Compound; Space group; Case; Functional; Remark; Volume [Å³ per atom]
orthorhombic Ag1 Cu1 Fr2 Se4 Ti1; C222; -; DFT-PBEsol; -; 28.7
cubic Fe5 Ti1; F-43m; P = 5 GPa; optB88-vdW; -; 11.9
PbZnSSe; P63mc; at 1 GPa; DFT (LDA); -; 23.4
hexagonal Bi1 In1 Ti6; P-6m2; -; DFT (LDA); -; 17.1
κ-Co3AlC; Pm-3m; -; HSEsol; -; 9.6
tetragonal Ge2 Si1 Sn1 Te8; P-4; -; DFT-r2SCAN; doubtful: it relaxed to a cell whose proportions differ from the given one's by over 8%; 36.9
Mn2CoZn; P4mm; at 5 GPa; HSE12s; doubtful; 15.2
tetragonal Ge1 Mo2 Si7 W2; I4mm; P = 3 GPa; DFT-PBEsol; -; 13.3